Simulation summary

r2SCAN run on Co2FeAl (Fm-3m) finished: reflectance difference between polarizations at 532 nm = 0 points